Computed values

compound  system  functional  remark  reaction energy [eV]
missing oxygen atom near the interface of o-HfO2(100) on a-SiO2  5.8 Å into the orthorhombic HfO2 from interface 1, total charge 0, reaction: among the atoms of the O vacancy + H2, a step that breaks Hf-H and forms Hf-H and Hf-H  r2SCAN meta-GGA  one path at one site in one model; the start was held apart, and is no minimum; not checked against measurements  -0.86
an O vacancy near the interface of SiO2 on Si(001) (model 3)  2.0 Å into the amorphous SiO2 from interface 1, total charge +1, reaction: among the atoms of Si-H-Si, a step that breaks Si-H and forms Si-Si and O-H  HSE06 hybrid DFT  one path at one site in one model; the products have a lower arrangement; not checked against measurements  0.94
normal Si-Si bond near the interface between SiO2 and Si0.75Ge0.25(001) strained to the Si lattice constant  1.6 Å into the Si0.75Ge0.25 from interface 1, total charge 0, reaction: Si-Si + H2S → Si-SH + H-Si  HSE06 hybrid DFT  one path at one site in one model; an end point may not be fully relaxed; the reactants have a lower arrangement; the products have a lower arrangement; not checked against measurements  1.05
an O vacancy near the interface of amorphous Al2O3 on amorphous SiO2  6.1 Å into the amorphous SiO2 from interface 1, total charge 0, reaction: among the atoms of Si-Si + HF, a step that breaks F-H and forms Si-H and Si-F  r2SCAN+rVV10  one path at one site in one model; may include a change elsewhere in the stack; the reactants have a lower arrangement; not checked against measurements  -4.16
an As dangling bond (backed by two Ga) near the interface of Al2O3 on As-terminated GaAs(001)  0.7 Å into the GaAs from interface 1, the upper As-terminated (001) face of GaAs against Al2O3, total charge 0, reaction: among the atoms of As• + NH3, a step that breaks As-As, Al-N and N-H and forms As-N, As-H and Al-N  RPBE  one path at one site in one model; not checked against measurements  0.72
an As dangling bond (backed by one Al, one Ga and one In) near the interface of Al2O3 on As-terminated In0.5Ga0.5As(001)  1.0 Å into the In0.5Ga0.5As from interface 2, the lower As-terminated (001) face of In0.5Ga0.5As against Al2O3, total charge 0, reaction: As• + H2S → As-SH + H  r2SCAN+rVV10  one path at one site in one model; the released atom ends up bonded, not free; an end point may not be fully relaxed; the path dips below its start; the path dips below its end; not checked against measurements  0.02
O dangling bond (backed by two Hf) near the interface of amorphous HfO2 on monolayer WSe2  1.2 Å into the amorphous HfO2 from interface 2, total charge 0, reaction: O-H + H′2 → O-H′ + HH′  HSE06+D3(BJ)  one path at one site in one model; an end point may not be fully relaxed; the path dips below its start; not checked against measurements  0.00
O dangling bond with a single Hf back neighbor near the interface of an amorphous HfO2 film on monolayer MoS2  1.4 Å into the amorphous HfO2 from interface 1, total charge 0, reaction: O-H + H′2 → O-H′ + HH′  RPBE  one path at one site in one model; not checked against measurements  0.00
ordinary near-interface O atom in the a-Al2O3/ZnO(11-20) system  5.3 Å into the amorphous Al2O3 from interface 2, total charge +1, reaction: among the atoms of O-H, a step that breaks O-Al, Al-O, Al-O, Al-O and O-H and forms O-H, Al-O, Al-O, Al-O, Al-O and Al-O  HISS  one path at one site in one model; not checked against measurements  1.35
unbroken Si-O bond near the Si4O5N2-on-Si(001) interface  1.4 Å into the amorphous Si4O5N2 from interface 1, total charge 0, reaction: among the atoms of Si-O + H2O, a step that breaks O-H and forms Si-O and O-H  r2SCAN+rVV10  one path at one site in one model; not checked against measurements  0.90
a Si dangling bond (backed by three C) near the interface of SiO2 on 4H-SiC(11-20)  0.8 Å into the 4H-SiC from interface 1, total charge 0, reaction: Si-H + H2O → Si-OH + H2  HISS  one path at one site in one model; the reactants have a lower arrangement; the products have a lower arrangement; not checked against measurements  1.23
O-vacancy defect near the interface between GeO2 and Ge(001)  5.1 Å into the amorphous GeO2 from interface 2, total charge +1, reaction: among the atoms of Ge-H-Ge, a step that breaks Ge-H and forms O-H  HISS  one path at one site in one model; not checked against measurements  0.41
near-interface trivalent germanium (two Ge back bonds, one O back bond), HfO2 on Ge(001)  0.4 Å into the Ge from interface 2, the lower (001) face of Ge against HfO2, total charge 0, reaction: Ge-H → bare Ge + H in a nearby bond  HSE06 hybrid DFT  one path at one site in one model; not checked against measurements  1.22
SiO2/Si0.5Ge0.5(001) strained to Si  Si dangling bond (backed by two Si and one Ge, a centre of the Pb family) near the interface, 0.9 Å into the Si0.5Ge0.5 from interface 1, total charge 0, reaction: Si• + HF → Si-F + H  r2SCAN meta-GGA  one path at one site in one model; the released atom ends up bonded, not free; an end point may not be fully relaxed; the path dips below its end; not checked against measurements  -0.08
regular Si-O bond near the interface of amorphous SiO2 on β-Ga2O3(-201)  1.7 Å into the amorphous SiO2 from interface 1, total charge 0, reaction: Si-O + H2 → Si-H + H-O  HSE06 hybrid DFT  one path at one site in one model; the bonds that change differ from those named; an end point may not be fully relaxed; the reactants have a lower arrangement; not checked against measurements  -0.50
Si dangling bond (Ge, O, Si back bonds) near the interface in HfO2/SiO2/Si0.5Ge0.5(001) strained to match Si  0.7 Å into the Si0.5Ge0.5 from interface 1, the upper (001) face of Si0.5Ge0.5 against SiO2, total charge 0, reaction: Si• + NH3 → Si-NH2 + H  LC-ωPBE  one path at one site in one model; the molecule starts bonded to another atom; the released atom ends up bonded, not free; not checked against measurements  1.43